Crystal; Space group; Method; Remark; net magnetization [μB/atom]
Ag₂S₄Se; C2; PBE; -; 0.00
F₆TbTl; Amm2; r2SCAN+rVV10; 4f moments left out; 0.00